{"compound": "gaseous MoBr2(CO)2", "system": "name: dibromodicarbonylmolybdenum", "method": "ωB97M-V without VV10//ωB97X-D3(BJ)", "dipole moment [D]": 0.42}
{"compound": "gaseous Li(dmap)", "system": "dmap: 1-dimethylamino-2-propoxo", "method": "PBE0-D3(BJ)", "dipole moment [D]": 5.51, "HOMO energy [eV]": -5.41, "calculated HOMO-LUMO gap [eV]": 4.78, "zero-point energy [kJ/mol]": 452.7, "standard entropy at 298 K [J/(mol K)]": 387, "harmonic wavenumber of the strongest infrared band [cm-1]": 2826}
{"compound": "gaseous Ti(C12H26N2O2)(OiPr)2 (C12H26N2O2 has SMILES CN(CCN(C)CC(C)(C)[O-])CC(C)(C)[O-])", "system": "from the crystal with space group P-1, 2 formula units per primitive cell", "method": "rev-vdW-DF2", "dipole moment [D]": 4.14, "mean Ti-O bond length [Å]": 1.883, "mean Ti-N bond length [Å]": 2.352}
{"compound": "gaseous [La(NEt2)3]2", "method": "PBE0-D3(BJ)", "dipole moment [D]": 0.84, "HOMO energy [eV]": -5.21, "calculated HOMO-LUMO gap [eV]": 4.77, "zero-point energy [kJ/mol]": 2165.6, "standard entropy at 298 K [J/(mol K)]": 1148, "harmonic wavenumber of the strongest infrared band [cm-1]": 2926}
{"compound": "gaseous Al(hfac)", "system": "name: (hexafluoroacetylacetonato)aluminium", "method": "ωB97M-V without VV10//ωB97X-D3(BJ)", "dipole moment [D]": 1.62}
{"compound": "gaseous Htfac", "system": "name: trifluoroacetylacetone (enol)", "method": "ωB97M-V without VV10//ωB97X-D3(BJ)", "dipole moment [D]": 3.39, "mean static electronic polarizability [Å³]": 11.1}
{"compound": "gaseous ScCl2(NH2)", "method": "PBE0-D3(BJ)", "dipole moment [D]": 2.72, "HOMO energy [eV]": -8.08, "calculated HOMO-LUMO gap [eV]": 5.68, "zero-point energy [kJ/mol]": 70.8, "standard entropy at 298 K [J/(mol K)]": 342, "harmonic wavenumber of the strongest infrared band [cm-1]": 505}
{"compound": "gaseous ZnMe", "system": "name: methylzinc", "method": "ωB97M-V without VV10//ωB97X-D3(BJ)", "dipole moment [D]": 0.13}
{"compound": "gaseous Ti2(C6H18N4Si)2(NMe2)4 (C6H18N4Si has SMILES CN(C)[Si]([N-2])(N(C)C)N(C)C)", "system": "from the crystal with space group P-1, 1 formula unit per primitive cell", "method": "rev-vdW-DF2", "dipole moment [D]": 0.00, "lowest harmonic wavenumber [cm-1]": 17, "mean Ti-N bond length [Å]": 1.925, "mean bridged Ti-Ti distance [Å]": 2.820}
{"compound": "gaseous PCl2", "system": "name: phosphorus dichloride", "method": "ωB97M-V without VV10//ωB97X-D3(BJ)", "dipole moment [D]": 0.66}
{"compound": "gaseous TiPh(NMe2)3", "method": "PBE0-D3(BJ)", "dipole moment [D]": 1.86, "HOMO energy [eV]": -6.25, "calculated HOMO-LUMO gap [eV]": 5.40, "zero-point energy [kJ/mol]": 880.2, "standard entropy at 298 K [J/(mol K)]": 623, "harmonic wavenumber of the strongest infrared band [cm-1]": 2975}
{"compound": "isolated neutral Cl–Hg diatomic system", "system": "sign convention: + for a positive Hg end, state: lowest found", "method": "scalar-relativistic r2SCAN", "dipole moment (0.3 Å apart) [D]": 4.07, "dipole moment (0.35 Å apart) [D]": 1.47, "dipole moment (0.4 Å apart) [D]": 1.94, "dipole moment (0.45 Å apart) [D]": 3.80, "dipole moment (0.5 Å apart) [D]": 0.66, "dipole moment (0.6 Å apart) [D]": -2.53}
{"compound": "gaseous InBr3", "system": "from the crystal with space group C2/m, 2 formula units per primitive cell", "method": "rev-vdW-DF2", "dipole moment [D]": 0.00, "lowest harmonic wavenumber [cm-1]": 57}
{"compound": "gaseous Ge(vinyl)Cl3", "method": "PBE0-D3(BJ)", "dipole moment [D]": 2.94, "HOMO energy [eV]": -8.93, "calculated HOMO-LUMO gap [eV]": 7.52, "zero-point energy [kJ/mol]": 122.9, "standard entropy at 298 K [J/(mol K)]": 392, "harmonic wavenumber of the strongest infrared band [cm-1]": 436}
{"compound": "isolated neutral Sc–Ga diatomic system", "system": "sign convention: + for a positive Ga end, state: lowest found", "method": "scalar-relativistic r2SCAN", "dipole moment (0.5 Å apart) [D]": -3.65, "dipole moment (0.6 Å apart) [D]": -2.95, "dipole moment (0.7 Å apart) [D]": -3.62, "dipole moment (0.8 Å apart) [D]": -4.19, "dipole moment (0.9 Å apart) [D]": -4.61, "dipole moment (1 Å apart) [D]": -4.79}
{"compound": "gaseous RhH(CH3)Cl(PF3)", "method": "ωB97X-D3(BJ)", "dipole moment [D]": 3.69}
{"compound": "gaseous W(CH3)6", "method": "PBE0-D3(BJ)", "dipole moment [D]": 1.41, "HOMO energy [eV]": -6.98, "calculated HOMO-LUMO gap [eV]": 4.88, "zero-point energy [kJ/mol]": 569.3, "standard entropy at 298 K [J/(mol K)]": 456}
{"compound": "gaseous Si(vinyl)F3", "method": "PBE0-D3(BJ)", "dipole moment [D]": 2.63, "HOMO energy [eV]": -8.91, "calculated HOMO-LUMO gap [eV]": 7.67, "zero-point energy [kJ/mol]": 137.4, "standard entropy at 298 K [J/(mol K)]": 342, "harmonic wavenumber of the strongest infrared band [cm-1]": 968}
{"compound": "gaseous Nb(N(CH3)2)Cl4", "method": "ωB97X-D3(BJ)", "dipole moment [D]": 5.14}
{"compound": "gaseous Si(NMe2)3(OPh)", "method": "PBE0-D3(BJ)", "dipole moment [D]": 1.33, "HOMO energy [eV]": -6.12, "calculated HOMO-LUMO gap [eV]": 5.85, "zero-point energy [kJ/mol]": 906.6, "standard entropy at 298 K [J/(mol K)]": 609, "harmonic wavenumber of the strongest infrared band [cm-1]": 1030}
{"compound": "gaseous InH3(SMe2)", "system": "name: (dimethyl sulfide)trihydridoindium", "method": "ωB97M-V without VV10//ωB97X-D3(BJ)", "dipole moment [D]": 4.21}
{"compound": "gaseous CoCp(CO)(N2)", "method": "PBE0-D3(BJ)", "remark": "a ground state's spin is unsure", "dipole moment [D]": 2.03, "HOMO energy [eV]": -5.75, "calculated HOMO-LUMO gap [eV]": 4.83, "zero-point energy [kJ/mol]": 268.3, "standard entropy at 298 K [J/(mol K)]": 397, "harmonic wavenumber of the strongest infrared band [cm-1]": 2102}
{"compound": "gaseous GaBr3(PH3)", "method": "PBE0-D3(BJ)", "dipole moment [D]": 5.49, "HOMO energy [eV]": -8.02, "calculated HOMO-LUMO gap [eV]": 6.44, "zero-point energy [kJ/mol]": 77.8, "standard entropy at 298 K [J/(mol K)]": 427, "harmonic wavenumber of the strongest infrared band [cm-1]": 315}
{"compound": "isolated neutral Ge–Bi diatomic system", "system": "sign convention: + for a positive Bi end, state: lowest found", "method": "scalar-relativistic r2SCAN", "dipole moment (0.8 Å apart) [D]": -0.50, "dipole moment (0.9 Å apart) [D]": -0.22, "dipole moment (1 Å apart) [D]": 0.02, "dipole moment (1.1 Å apart) [D]": 0.28, "dipole moment (1.2 Å apart) [D]": 0.41, "dipole moment (1.3 Å apart) [D]": 0.46}
{"compound": "isolated neutral H–Ga diatomic system", "system": "sign convention: + for a positive Ga end, state: lowest found", "method": "scalar-relativistic r2SCAN", "dipole moment (0.6 Å apart) [D]": -0.39, "dipole moment (0.7 Å apart) [D]": -2.22, "dipole moment (0.8 Å apart) [D]": -2.31, "dipole moment (0.9 Å apart) [D]": -2.24, "dipole moment (1 Å apart) [D]": -2.06, "dipole moment (1.1 Å apart) [D]": -1.79}
{"compound": "gaseous MoH(CH3)Cp2", "method": "ωB97X-D3(BJ)", "dipole moment [D]": 1.85}
{"compound": "isolated neutral Co–Br diatomic system", "system": "sign convention: + for a positive Br end, state: lowest found", "method": "scalar-relativistic r2SCAN", "dipole moment (0.6 Å apart) [D]": 2.58, "dipole moment (0.7 Å apart) [D]": 1.83, "dipole moment (0.8 Å apart) [D]": 0.15, "dipole moment (0.9 Å apart) [D]": -0.75, "dipole moment (1 Å apart) [D]": 0.31, "dipole moment (1.1 Å apart) [D]": -0.26}
{"compound": "gaseous Si(SiCl3)(OMe)3", "method": "PBE0-D3(BJ)", "dipole moment [D]": 1.09, "HOMO energy [eV]": -7.83, "calculated HOMO-LUMO gap [eV]": 7.31, "zero-point energy [kJ/mol]": 355.3, "standard entropy at 298 K [J/(mol K)]": 557, "harmonic wavenumber of the strongest infrared band [cm-1]": 1148}
{"compound": "gaseous Ti(C12H23P)2Cl4 (C12H23P has SMILES C1CCC(PC2CCCCC2)CC1)", "system": "from the crystal with space group P21/c, 2 formula units per primitive cell", "method": "rev-vdW-DF2", "dipole moment [D]": 0.99, "mean Ti-Cl bond length [Å]": 2.298, "mean Ti-P bond length [Å]": 2.649}
{"compound": "gaseous TeMe(iPr)", "method": "PBE0-D3(BJ)", "dipole moment [D]": 1.54, "HOMO energy [eV]": -5.63, "calculated HOMO-LUMO gap [eV]": 5.11, "zero-point energy [kJ/mol]": 341.6, "standard entropy at 298 K [J/(mol K)]": 377, "harmonic wavenumber of the strongest infrared band [cm-1]": 3031}
{"compound": "gaseous [Sc(nPr)3]2", "method": "PBE0-D3(BJ)", "dipole moment [D]": 0.03, "HOMO energy [eV]": -5.97, "calculated HOMO-LUMO gap [eV]": 5.18, "zero-point energy [kJ/mol]": 1447.6, "standard entropy at 298 K [J/(mol K)]": 874, "harmonic wavenumber of the strongest infrared band [cm-1]": 3032}
{"compound": "gaseous triplet CuH(SiH3)(hfac)", "system": "hfac: hexafluoroacetylacetonate", "method": "ωB97X-D3(BJ)", "remark": "a species has a lower, rearranged form; a species is a high-lying triplet, not what would really form", "dipole moment [D]": 2.60}